DFT results

According to PBE, an isolated sheet of Sb3AsP3I3 (remark: doubtful) has an IP of 5.4 eV.

According to PET-OMat-S (machine-learned potential), Ta_Ga in wurtzite gallium nitride (1-in-18 doping, with +0.75% equibiaxial strain parallel to (0001)) has an energy of substitution of 1.3 eV.

At the PBEsol level, Si2GeN4 (P21/m) shows an energy relative to the composition-weighted average of Si3N4 and Ge3N4 in their P63/m forms of 7.102 meV atom⁻¹.

At the PBE+D3(BJ) level, SnTiS3Se (P3m1, #156) shows a cell parameter a of 3.572 Å and a unit-cell parameter c of 11.46 Å.

At the PBE+D3(BJ) level, a sheet of ε-InSe (P-6m2) (1 layer) shows an energy of cleavage of 0.3 J/m2.

According to PBEsol, the (0001) surface of 4H-Cu (P63/mmc) (10.3 Å film) has a mean density of states in a window of roughly ±0.2 eV centred on EF of 0.328 states/eV per atom.

Experimentally, Al2O3 (α, R-3c) has a formation enthalpy of -1669.8 kJ/mol, or -3.4613 eV/atom (298 K). According to WC, θ-alumina has a formation energy per atom of -3.2 eV/atom.

At the PBE level, the ordered Al0.5Ga0.5N (11-20) surface (P3m1, #156) (d_slab = 9.4 Å) shows a calculated energy band gap of 2.4 eV.

At the PBEsol level, the PdCoAs (001) surface (Pnma, #62) (d_slab = 10.4 Å) (remark: doubtful) shows a mean density of states in a window of roughly ±0.2 eV centred on EF of 0.616 states/eV per atom.

At the PET-OMat-S (machine-learned potential) level, CaCoNiAs2 (I-4m2) (remark: without LO-TO splitting) shows a highest-frequency Γ mode without LO–TO splitting of 246 cm⁻¹.

At the MEAM (force field) level, the NiPd (10-11) surface (R-3m, #166) (d_slab = 7.0 Å) shows a surface energy per unit area of 1.5 J/m2.

At the PBEsol level, the (11-20) surface of InGaTe2 (R-3m) (4.2 Å film) shows an electron affinity of 4.8 eV.

According to HSE06, ordered GeSe1.5S0.5 (P1, #1) (remark: doubtful: it includes the strain energy of another functional's geometry) has an energy relative to the composition-weighted average of GeSe2 and GeS2 in their Fdd2 forms of 3.846 meV atom⁻¹.

According to PBEsol, SnMg4GeO4Se4 (Cm, #8) has a volume per atom of 21 Å3/atom.

At the PBE level, t-hafnium oxide shows a cell parameter a of 3.589 Å and a unit-cell parameter c of 5.229 Å.

According to PBEsol, a neutral Sb-on-Se antisite (next to 1 Bi and 5 Sb) in a sheet of BiSb3Se2Te4 (20-atom cell) has a work function of 4.9 eV.